P21/c HfO₂ with 6.25% of the cations replaced by Te, σ = 0, single SQS configuration, Hf₃₀Te₂O₆₄; r2SCAN+rVV10; average Bader charge of Te: 2.49 e; average Bader charge of Hf: 2.72 e; average Bader charge of O: -1.36 e